Computed values

| compound | space group | system | theory | shear modulus G [GPa] | Young's modulus [GPa] | experimental value |
|---|---|---|---|---|---|---|
| Tl3TaS4 | I-43m | - | r²SCAN+rVV10 | 7 | 19 | - |
| Ga3O3(PO4) | R3m, #160 | - | r²SCAN | 68 | 179 | - |
| TiB | R-3m, #166 | - | r²SCAN | 121 | 296 | TiB (phase not stated): Young's modulus 371 GPa (reinforcing phase in titanium alloy) |
| YPdSb2 | P4/nmm | no spin | r²SCAN | 30 | 79 | - |